Computed values

compound & system & theory & remark & result \\
\hline
Al(N(CH₃)₂)3Cl* on RuAl(110) with mixed Al/Ru termination & - & rev-vdW-DF2 & this method missed its lab check & E_form (ref. Al(s), CH₄(g), NH₃(g), HCl(g), H₂(g)) 0.92 eV \\
Cl interstitial in low-density amorphous InGaZnO₄ (4.75 g/cm³) & at a site where it rests at charge -1 as a chloride ion, with Cl bonded to In at 2.60 Å, Zn at 2.71 Å, Fermi level at the conduction band minimum, against ½Cl2 & DD-PBE0 & a learned potential made the glass; not checked against measurements; one site in one model & charged-state formation energy (q = -1) -2.16 eV \\
a Ga vacancy near the interface of Al2O3 on As-terminated In0.5Ga0.5As(001) & 2.4 Å into the In0.5Ga0.5As from interface 2, the lower As-terminated (001) face of In0.5Ga0.5As against Al2O3, at a site bonded to 4 As, Fermi level at the VBM of In0.5Ga0.5As, against α-Ga & r2SCAN meta-GGA & one site in one model; not converged with the cell's size; not checked against measurements & ΔHf (q = -2) 3.73 eV; ΔHf (q = -3) 4.27 eV \\
nitrogen substituting for oxygen near the interface of amorphous Al₂O₃ on amorphous InGaZnO₄ & 2.6 Å into the amorphous Al2O3 from interface 2, at a site bonded to 2 Al, Fermi level at the VBM of amorphous InGaZnO4, against N2 molecules and O2 molecules & HSE06 hybrid DFT & one site in one model; its depth differs with its charge; not checked against measurements & ΔHf (q = +1) 3.27 eV \\
an O vacancy near the interface of amorphous Al2O3 on monolayer MoS2 & 6.3 Å into the amorphous Al2O3 from interface 2, at a site bonded to 3 Al, Fermi level at the VBM of monolayer MoS2, against O2 molecules & HISS & one site in one model; includes a wider rearrangement of the stack; not converged with the cell's size; not checked against measurements & ΔHf (q = 0) 5.66 eV \\
O vacancy near the interfaces of ZrO₂ over SiO₂ on Si(001) & 2.3 Å into the amorphous SiO2 from interface 3, the second interface of SiO2 with ZrO2, at a site bonded to 2 Si, Fermi level at the VBM of Si, against O2 molecules & HSE06 hybrid DFT & one site in one model; includes a wider rearrangement of the stack; not converged with the cell's size; not checked against measurements & ΔHf (q = +2) 5.58 eV \\
Hf(CH3O)(MeCp)2 adsorbed on Hf/N-terminated HfN(100) & - & r2SCAN+rVV10//rev-vdW-DF2 & the same calculation in rev-vdW-DF2 missed its lab check & formation energy relative to Hf(s), CH₄(g), H₂O(g) and H₂(g) 9.88 eV \\
Co(CO)(NO) adsorbed on the mixed aluminum/cobalt-terminated (110) face of CoAl already covered with 11.0 oxygen atoms per square nanometer & 0.91 nm² cell & rev-vdW-DF2 & this method missed its lab check on clean surfaces; the surface itself rearranges & E_form (ref. Co(s), CH₄(g), H₂O(g), NH₃(g), H₂(g)) 3.91 eV \\
interstitial O near the a-HfO₂/a-In₃GaZn₂O₈ interface & 1.0 Å into the amorphous HfO2 from interface 1, bonded to 2 Hf + 1 O + 1 Zn at charge +2, bonded to 1 Hf + 1 In + 1 Zn at charge -2, Fermi level at the VBM of amorphous In3GaZn2O8, against O2 molecules & r2SCAN meta-GGA & one site in one model; not checked against measurements & ΔHf (q = +1) 0.35 eV; ΔHf (q = 0) 0.55 eV; ΔHf (q = -1) 1.36 eV; ΔHf (q = -2) 1.81 eV \\
SiH₃SiH₂SiH₂(ads) on (Ni,Si)-terminated NiSi(111) with preadsorbed Ni (7.8 nm⁻²) & 1.16 nm² cell & rev-vdW-DF2 & this method missed its lab check on clean surfaces; an adsorbate has partly split; an adsorbed state may be short-lived & formation energy referenced to gas-phase SiH₄ and H₂ -3.92 eV; adsorption energy relative to that on the clean surface (positive = destabilized) -2.87 eV \\
NiCl adsorbed on the (101̄1) facet of Ni₂Al₃ with Al as the terminating layer & - & r2SCAN+rVV10//rev-vdW-DF2 & the same calculation in rev-vdW-DF2 missed its lab check & ΔEf (vs. Ni(s), HCl(g), H₂(g)) -2.27 eV \\
COOH adsorbed on Ru(0001) precovered with 4.9 C2H5 per nm² & 1.02 nm² cell & RPBE//rev-vdW-DF2 & the same calculation in rev-vdW-DF2 missed its lab check on clean surfaces; the layer has a lower arrangement that the search missed; the search may have missed a lower arrangement of the layer & energy of formation from H₂O(g), CH₄(g) and H₂(g) 2.33 eV; adsorption energy relative to that on the clean surface (positive = destabilized) 0.45 eV \\